ordered Ca0.5Sr0.5TiO3 (P4mm, #99), ε_biax = -1.5% in the (001) plane | rigid-ion Morse (force field) (remark: doubtful) | atomic volume 11.6 Å3/atom
Th2Ge (I4/mcm, #140) | r2SCAN meta-GGA | calculated band gap 0.00 eV
zirconium ditelluride (P-3m1, #164), (0001)-plane biaxial strain: +3%, cell clamped out of plane | PBE+D3(BJ) (remark: without LO-TO splitting) | highest-frequency Γ mode without LO–TO splitting 210 cm⁻¹
SrBiNO2 (I4/mcm, #140) | PW91 (remark: doubtful) | electronic DOS in a window of about ±0.4 eV centered on the Fermi energy 0.339 states/eV per atom
In3AlN3P (Pm, #6) | DFT (PBEsol) | lattice parameter a 5.754 Å | length of lattice vector b 3.536 Å | c-axis lattice parameter 6.349 Å | ρ_calc 5.713 g/cm3 | mean distance to the closest neighbouring atom 2.097 Å | lattice parameter β (conventional cell) 90.63 degrees
Lu4Ti3O12 (R-3), at 4 GPa | rev-vdW-DF2 | effective mass of electrons 1.33 m_0
Pd5InP (P4/mmm, #123) | PET-OMat-S (machine-learned potential) | atomic volume 15.9 Å3/atom
Co2ZrWO8 (Amm2, #38) | DFT (PBE) (remark: not the ground state; doubtful: the gap is so narrow that the bands may be inverted) | effective mass of electrons 1.65 m_0